Calculations on the cesium potassium neptunium fluoride Cs3K2NpF9 (space group P-3m1, No. 164) with HSE06 yield a theoretical band gap of 4.2 eV.

Calculations on o'-P2O5 (space group Pnma) with r2SCAN+rVV10 yield a modulus of elasticity in shear of 43.7 GPa, an E of 101 GPa, a transverse contraction ratio of 0.16, a density ρ of 2.98 g/cm³, a bulk modulus of elasticity of 38.0 GPa and an A^U of 1.8. Experimentally, it has a density of 2.89 g/cm³ (O′ (orthorhombic)). Experimentally, P2O5 (amorphous) has a shear modulus of 12.1 GPa, a Young's modulus of 31.1 GPa, a Poisson's ratio of 0.29 (293 K) and a bulk modulus of 24.8 GPa (293 K).

Calculations on PbRe2O6 (space group R-3m) with r2SCAN yield a Pb-6s N(E_F) per eV per Pb atom of 0.002, a Pb-6p N(E_F) per eV per Pb atom of 0.093, a Re-5d N(E_F) per eV per Re atom of 0.77 and an O-2p N(E_F) per eV per O atom of 0.12.

With r2SCAN+rVV10, we obtain for PtIr2(NH3)10Cl10 (space group C2/m) a H 1s orbital occupancy per atom of 0.5, a VBM-referenced center of mass of the occupied H 1s partial DOS of -7.57 eV, a Cl 3p orbital occupancy per atom of 5.5 and a VBM-referenced center of mass of the occupied Cl 3p partial DOS of -2.60 eV.

Calculations on TiSrGeO5 (space group C2/c, No. 15) with r2SCAN yield a formation energy per atom of -2.9 eV atom⁻¹.

With r2SCAN+rVV10, we obtain for C18H28CoN14O2S2 (space group P-1, No. 2) a hull distance of 196 meV atom⁻¹, a crystal binding energy relative to isolated atoms of 4.56 eV atom⁻¹ and a density ρ of 1.58 g/cm³.

With r2SCAN, we obtain for BaAg2Zn3 (space group P6/mmm) a V_zz at the Ba nucleus of 7.31 ×10²¹ V/m², an EFG asymmetry parameter η at the Ba site of 0.00, a Ba quadrupolar coupling magnitude of 41.7 MHz, a maximum barium nuclear quadrupole resonance (NQR) frequency of 20.9 MHz, a V_zz at the Ag nucleus of -6.43 ×10²¹ V/m² and an EFG asymmetry parameter η at the Ag site of 0.00.

With r2SCAN, we obtain for Ag2Sc2TiS6 (space group P-31m) a m_e* (DOS) of 1.8 m_e, an effective conduction band density of states (300 K) of 6e+19 cm^-3, a gap to the next-higher conduction band of 0.29 eV, a m_h* of 0.43 m_e, a density-of-states mass m_d* for holes of 0.85 m_e and a N_v at 300 K of 2e+19 cm^-3.

With r2SCAN, we obtain for intermetallic CaAu2Al2 (space group I4/mmm, No. 139) a Ca-3d N(E_F) per eV per Ca atom of 0.44, an Au-5d N(E_F) per eV per Au atom of 0.12 and an Al-3p N(E_F) per eV per Al atom of 0.54.

With r2SCAN+rVV10, we obtain for the rubidium scandium uranium sulfide Rb3Sc2US6 (space group C2/m, No. 12) a V_zz at the Sc nucleus of 0.39 ×10²¹ V/m², an EFG asymmetry parameter η at the Sc site of 0.17, a Sc quadrupolar coupling magnitude of 2.06 MHz and a maximum scandium nuclear quadrupole resonance (NQR) frequency of 0.440 MHz.

With r2SCAN+rVV10, we obtain for the potassium lithium copper iodide KLiCuI3 (space group P2_1/m, No. 11) a K 3p orbital occupancy per atom of 6.0, a VBM-referenced center of mass of the occupied K 3p partial DOS of -13.76 eV, a Cu 3d orbital occupancy per atom of 9.9, a VBM-referenced center of mass of the occupied Cu 3d partial DOS of -1.40 eV, an I 5p orbital occupancy per atom of 5.6 and a VBM-referenced center of mass of the occupied I 5p partial DOS of -2.38 eV.

Calculations on ZnBeTe2 (space group Pmc21) with r2SCAN+rVV10 yield a cell volume per atom of 25 Å^3/atom.